DFT results

We ran r2SCAN+rVV10 on MgSiAsP (I2_12_12_1, No. 24) and found that its calculated Eg is 1.48 eV.

When HfZr2N (C2221) is calculated with r2SCAN+rVV10, the bulk modulus B0 is 151 GPa.

We ran r2SCAN on Zr4CoN2 (Cmcm) and found that its maximum local magnetic moment is 0.94 μ_B, its magnetization is 0.00 T, its magnitude of the spin polarization at the Fermi level is 0.00 % and its energy advantage of parallel spin alignment over the best alternative arrangement is -5 meV per magnetic atom.

When a neutral missing Si atom (v_Si) in δ-gadolinium pyrosilicate (Pnma, No. 62) (Si-rich conditions) is calculated with r2SCAN, the formation energy is 12.24 eV.

When rocksalt barium oxide (Fm-3m, No. 225) (face: (1 0 0), atoms: as cut) is calculated with a search for surface states (r2SCAN), the calculated surface band gap is 2.11 eV.

When Sc2CuSi (P2_1/m, No. 11) is calculated with r2SCAN+rVV10, the shear modulus μ is 57 GPa and the Young's modulus is 144 GPa.

We ran r2SCAN on Co3Te8 (R-3, No. 148) and found that its atomic volume is 23.5 Å^3/atom.

We ran r2SCAN on Pb3Nb4O13 (R3m, No. 160) and found that its ρ is 6.66 g/cc, its energy relative to competing phases is 9 meV atom⁻¹ and its E_coh per atom is 6.03 eV/atom.

We ran r2SCAN on the YNiSn(201) surface (Pnma, No. 62) (spin polarisation off) and found that its work function is 3.54 eV.

We ran r2SCAN+D4 on GeSb4Se4 (P-3m1, No. 164) and found that its ρ is 5.87 g/cc, its energy relative to competing phases is 39 meV atom⁻¹ and its density of states at the Fermi energy is 0.01 per eV per atom.

We ran the study of adsorption in HSE06+D4 (starting from r2SCAN's structures) on the chalcopyrite MgSnP2(001) surface (slab: large) and found that its ΔE_ads(CO) at the HSE06-D4 level is -0.40 eV.

We ran HSE06 on MoZn16Sn15Sb16As16 (P1, No. 1) and found that its calculated Eg is 0.81 eV.

When the (01-12) surface of Sc5Zr3N8 (R-3m) is calculated with RPBE, the nitrogen adsorption energy calculated with the RPBE functional is 0.93 eV.

We ran r2SCAN+rVV10 on ErO(NO3) (Aem2, No. 39) and found that its depth of the in-gap state of the self-trapped hole is 2.23 eV and its self-trapping energy for holes is 0.75 eV.

When Lu2Ni3Si (P6_3/mmc, No. 194) is calculated with r2SCAN, the E_f is -0.67 eV/atom.

When interstitial F in Bi6MoO12 (R-3) is calculated with the study of a defect (r2SCAN, against HSE06's band edges), the E_form (mid-gap Fermi level, growth conditions favoring the defect) is 1.05 eV and the interstitial formation energy at mid-gap (elemental reference) is -2.12 eV.

When a neutral O vacancy in Ra2Ru3O8 (C2/m) is calculated with r2SCAN, the vacancy-induced Δμ_tot is 0.00 μ_B.

We ran r2SCAN on the (11-2) surface of CaLuF5 (C2/c) and found that its adsorption energy of CO calculated with this run's functional is -0.445 eV and its bond length of adsorbed CO is 1.120 Å.

We ran r2SCAN on Fe3Al2 (Fdd2, No. 43) and found that its E_f is -0.15 eV/atom.

We ran r2SCAN on C15 ScAl2 (Fd-3m, No. 227) and found that its net magnetic moment μ is 0.00 Bohr magnetons per atom.

We ran r2SCAN on ScCuGe (P6_3mc, No. 186) and found that its E_f is -0.71 eV/atom.

We ran the study of a defect (r2SCAN, along one configuration coordinate) on B on Si's site in SiO2 (Pm-3m) and found that its full width at half height of the defect luminescence band at 300 K is 0.97 eV and its HR factor of the defect is 14.8.

When FeAs2 (Pnnm) is calculated with r2SCAN, the net magnetic moment μ is 0.00 Bohr magnetons per atom.

We ran HSE06, as a correction to r2SCAN+rVV10 on the MgHgTe2(110) surface (I-42d, No. 122) (remark: about 0.3 eV more on a face of like energy) and found that its ionization potential from the HSE06 hybrid functional is 5.80 eV and its hybrid-functional (HSE06) electron affinity at the most stable facet is 4.03 eV.

When the ZrTi2(0001) surface (P6/mmm, No. 191) is calculated with r2SCAN+rVV10, the surface energy γ is 2.30 J m-2.

We ran r2SCAN on MgTeO4 (Cmcm, No. 63) and found that its net magnetic moment μ is 0.00 Bohr magnetons per atom.

We ran the study of adsorption in HSE06+D4 (starting from r2SCAN+rVV10's structures) on the AgAl3As2Se2(001) surface (P-4m2, No. 115) and found that its HSE06+D4 adsorption energy of sulfur is 0.82 eV.

We ran HSE06 on Ba8Ti3Nb4O24 (P-3m1, No. 164) and found that its E_f is -3.09 eV/atom.

We ran RPBE on the (010) surface of Dy3Co2In2 (Cmmm) and found that its hydrogen adsorption energy calculated with the RPBE functional is -0.60 eV.

When the AgTa3O8(011) surface (Ibam, No. 72) is calculated with band alignment (HSE06, as a correction to r2SCAN) (remark: about 1.1 eV less on a face of like energy), the hole barrier height Φh from GaAs (HSE06) is 2.85 eV.

We ran r2SCAN+rVV10 on Sr2Cd6Sn3 (P-62m) and found that its bulk modulus B0 is 48 GPa.

We ran RPBE on the InSn2Bi(101) surface (Pmmn, No. 59) and found that its work function is 3.76 eV.